Computed values

Calculations on LaRh2Zn3 [P6/mmm] with PBEsol (remark: without LO-TO splitting) yield a highest zone-center phonon frequency of 247 cm-1.
Calculations on Al2SSeTe [Cc] with SevenNet-l3i5 (machine-learned potential) yield a lowest optical phonon at the zone centre (negative if imaginary) of 46.87 cm⁻¹.
As measured, unstrained CMgO3 (magnesite, R-3c) has a thermal conductivity of 5.83 W/(m K) (polycrystal, 298 K), a thermal conductivity of 5.83 W/(m K) (polycrystal, 298 K, average over crystal orientations) and a thermal conductivity of 5.83 W/(m K). With PBEsol, we obtain for CMgO3 [P321] (under uniaxial strain of +2% in the [0001] direction) a lowest optical phonon at the zone centre (negative if imaginary) of 123.5 cm⁻¹, a mean lattice thermal conductivity at 300 K of 8.191 W/(m K), a lattice thermal conductivity across the c axis at 300 K of 8.598 W/(m K), a lattice thermal conductivity along the c axis at 300 K of 7.378 W/(m K) and a mean lattice thermal conductivity at 300 K with a single isotope of each element of 8.266 W/(m K).
Calculations on BaGa2O4 [P6322] with HSE06 yield a formation energy of -2.3 eV/atom.
Calculations on Na2Li2SnO4 [C2/m] (+3% uniaxial strain along [100], other dimensions held) with LDA yield a calculated band gap of 2.1 eV.
Calculations on InGa5P5Sb [P3m1] with sX-LDA yield a calculated band gap of 0.3 eV.
With r2SCAN+D3(BJ), we obtain for Hf2Se4TaTe2 [P3m1] a volume of 26 Å³/atom.
With r2SCAN+D3(BJ), we obtain for BrClO2Sc2 [Pmm2] a lattice constant a of 3.503 Å, a lattice constant b of 3.938 Å, a lattice constant c of 8.393 Å, a density of 3.403 g/cm³, a mean distance to the nearest neighbour of 2.239 Å and a mean distance from Sc to its 4 nearest neighbours of 2.104 Å.
With MS-B86bl, we obtain for AlGa2 [Fd-3m] a density of states within about 0.2 eV of the Fermi level of 0.385 states/eV per atom.
With r²SCAN, we obtain for Mg2ZnAs2 [P3m1] (-1.5% biaxial strain in the (0001) plane) a lattice constant a of 4.076 Å, a lattice constant c of 6.791 Å, a density of 4.484 g/cm³, a mean distance to the nearest neighbour of 2.579 Å, a shortest distance from Zn to its first shell of neighbours of 2.507 Å and a longest distance from Zn to its first shell of neighbours of 2.948 Å.
Experimentally, unstrained Al4O7Sr (C2/c) has a refractive index of 1.623 (at 589 nm, middle principal value). With r²SCAN, we obtain for Al4O7Sr [C2/c] (under uniaxial strain of -1% in the [010] direction) a lowest optical phonon at the zone centre (negative if imaginary) of 99.19 cm⁻¹, a mean electronic relative permittivity of 2.660 and a long-wavelength refractive index (mean over directions) of 1.631.
Calculations on MgPtSn [F-43m] with RPA@r2SCAN yield a formation energy of -0.7 eV/atom.